Crystal	Symmetry	Theory	Formation energy from the elements [eV atom⁻¹]
La3Rh2In3	P-62m	DFT-r2SCAN	-0.72